Computed values

* Au2Mg2Sr2SiGe3 [C2, No. 5]: AM05 electronic density of states near the Fermi level (within about 0.4 eV) 0.235 states/eV per atom
* Ni4ZrHfB4 [Cmmm, No. 65]: hybrid DFT (HSE06) electronic density of states near the Fermi level (within about 0.4 eV) 0.355 states/eV per atom, ω_max(Γ) of the simulation cell 699.3 1/cm
* GaIn5Rh4Ru2 [I4mm, No. 107], +2% [110] uniaxial strain: SCAN+rVV10 electronic density of states near the Fermi level (within about 0.4 eV) 0.384 states/eV per atom
* Pb3Si4 [R-3m, No. 166]: optPBE-vdW electronic density of states near the Fermi level (within about 0.4 eV) 0.142 states/eV per atom
* La6SbAs2Te3 [C2/m, No. 12]: DFT-PBEsol electronic density of states near the Fermi level (within about 0.4 eV) 0.457 states/eV per atom, Voigt–Reuss–Hill shear modulus 33.86 GPa, polycrystalline Young's modulus (Hill) 86.55 GPa, ω_max(Γ) of the simulation cell 169.1 1/cm, mixing energy relative to La2AsTe and La2SbTe in the P4/mmm structure -1.481 meV atom⁻¹, Poisson's ratio (Voigt–Reuss–Hill average) 0.278
* InGaAu2Ba [F222, No. 22]: DFT-PBEsol electronic density of states near the Fermi level (within about 0.4 eV) 0.547 states/eV per atom, ω_max(Γ) of the simulation cell 157.8 1/cm
* PtSr2I [P21/m, No. 11]: DFT (r2SCAN) electronic density of states near the Fermi level (within about 0.4 eV) 0.397 states/eV per atom, Voigt–Reuss–Hill shear modulus 16.30 GPa, polycrystalline Young's modulus (Hill) 41.83 GPa, Poisson's ratio (Voigt–Reuss–Hill average) 0.283, polycrystalline longitudinal sound velocity 2.933 km s⁻¹, transverse sound velocity vt of the polycrystalline aggregate 1.613 km s⁻¹
* AuZrGe [P-6m2, No. 187]: WC electronic density of states near the Fermi level (within about 0.4 eV) 0.492 states/eV per atom
* Ni2ReCa2 [C2/m, No. 12]: DFT (LDA) electronic density of states near the Fermi level (within about 0.4 eV) 0.891 states/eV per atom
* CGe2Pb5 [I-42m, No. 121]: HISS electronic density of states near the Fermi level (within about 0.4 eV) 0.145 states/eV per atom
* Ga2CdZnZr8 [P422, No. 89]: r²SCAN+SOC electronic density of states near the Fermi level (within about 0.4 eV) 1.057 states/eV per atom, mixing energy relative to Zr4ZnGa and Zr4CdGa in the I422 structure -0.321 meV atom⁻¹
* Ti4Zn [I4/mmm]: hybrid DFT (HSE06) (remark: doubtful: it relaxed to a cell whose proportions differ from the given one's by over 8%) electronic density of states near the Fermi level (within about 0.4 eV) 0.775 states/eV per atom
* Gd3HfO [P-4m2]: LDA (VWN) electronic density of states near the Fermi level (within about 0.4 eV) 1.083 states/eV per atom, largest single-site spin moment (m_max) 6.963 Bohr magnetons
* Pt3STe3Se2 [R3, No. 146]: DFT (r2SCAN) electronic density of states near the Fermi level (within about 0.4 eV) 0.296 states/eV per atom
* titanium diselenide [Pbcn, No. 60], ε_biax = -2.4% in the (001) plane: rev-vdW-DF2 (remark: doubtful) electronic density of states near the Fermi level (within about 0.4 eV) 0.416 states/eV per atom
* VSn3S7Te [P3m1, No. 156], in the Sn3ZrS7Te lattice: rVV10+SOC electronic density of states near the Fermi level (within about 0.4 eV) 0.285 states/eV per atom, largest single-site spin moment (m_max) 1.410 Bohr magnetons, maximum absolute local orbital moment 0.028 Bohr magnetons
* CrC4 [P4/mnc, No. 128]: SCAN+rVV10 electronic density of states near the Fermi level (within about 0.4 eV) 0.298 states/eV per atom, spin polarisation in the vicinity of the Fermi level 45.98 %, largest single-site spin moment (m_max) 2.935 Bohr magnetons
* CaMgSc4In6 [C2/m]: DFT (LDA) electronic density of states near the Fermi level (within about 0.4 eV) 0.724 states/eV per atom
* MgLiSc4 [P-1, No. 2]: DFT-PBEsol (remark: doubtful: the cells may differ in a second way, such as a distortion that only some of them made, so their differences needn't come from the stated change) electronic density of states near the Fermi level (within about 0.4 eV) 1.234 states/eV per atom, ω_max(Γ) of the simulation cell 354.7 1/cm, mixing energy relative to Sc2Mg and Sc2Li in the Cmcm structure 0.454 meV atom⁻¹
* CuAl2-type Ta2Ni [I4/mcm]: DFT (LDA) electronic density of states near the Fermi level (within about 0.4 eV) 0.940 states/eV per atom
* GaAlCuO4 [Imma, No. 74]: DFT-PBEsol electronic density of states near the Fermi level (within about 0.4 eV) 0.465 states/eV per atom, spin polarisation in the vicinity of the Fermi level -69.45 %, Voigt–Reuss–Hill shear modulus 57.70 GPa, polycrystalline Young's modulus (Hill) 157.0 GPa, ω_max(Γ) of the simulation cell 686.6 1/cm, largest single-site spin moment (m_max) 0.621 Bohr magnetons
* RuTiSi [Pnma, No. 62]: DFT-PBEsol electronic density of states near the Fermi level (within about 0.4 eV) 0.597 states/eV per atom, Voigt–Reuss–Hill shear modulus 78.69 GPa, polycrystalline Young's modulus (Hill) 209.4 GPa, Poisson's ratio (Voigt–Reuss–Hill average) 0.331, polycrystalline longitudinal sound velocity 6.708 km s⁻¹, transverse sound velocity vt of the polycrystalline aggregate 3.373 km s⁻¹
* Ta2NbHfGe2 [Cmcm, No. 63], at p = 2.5 GPa: DFT-PBEsol electronic density of states near the Fermi level (within about 0.4 eV) 0.467 states/eV per atom
* InSb [Cmcm], +2.4% biaxial strain in the (010) plane: AM05 electronic density of states near the Fermi level (within about 0.4 eV) 0.441 states/eV per atom
* AlNb2TiC2 [P3m1, No. 156]: TM electronic density of states near the Fermi level (within about 0.4 eV) 0.347 states/eV per atom
* W3Zn2CdGa6 [Fmmm]: HSE12 electronic density of states near the Fermi level (within about 0.4 eV) 0.067 states/eV per atom
* Fe2Ni4MgHgN2 [I4/mmm]: vdW-DF-C09 electronic density of states near the Fermi level (within about 0.4 eV) 0.874 states/eV per atom, spin polarisation in the vicinity of the Fermi level -27.12 %, largest single-site spin moment (m_max) 2.099 Bohr magnetons
* Mg2HfZr7Zn2 [I4mm]: HSEsol electronic density of states near the Fermi level (within about 0.4 eV) 0.612 states/eV per atom
* SnGaCuZr [P-1, No. 2]: hybrid DFT (HSE06) electronic density of states near the Fermi level (within about 0.4 eV) 0.288 states/eV per atom
* PtNi3Ti [Cm, No. 8]: DFT-PBEsol electronic density of states near the Fermi level (within about 0.4 eV) 1.238 states/eV per atom, Voigt–Reuss–Hill shear modulus 78.84 GPa, polycrystalline Young's modulus (Hill) 211.8 GPa, ω_max(Γ) of the simulation cell 245.1 1/cm, mixing energy relative to TiNi4 and TiPt4 in the I4/m structure -45.00 meV atom⁻¹, Poisson's ratio (Voigt–Reuss–Hill average) 0.343
* SnInAg10 [C2/m, No. 12]: hybrid DFT (HSE06) electronic density of states near the Fermi level (within about 0.4 eV) 0.228 states/eV per atom, mixing energy relative to Ag5Sn and Ag5In in the Cmmm structure -0.781 meV atom⁻¹
* La6N4TeS [C2/m, No. 12]: r²SCAN-L electronic density of states near the Fermi level (within about 0.4 eV) 0.265 states/eV per atom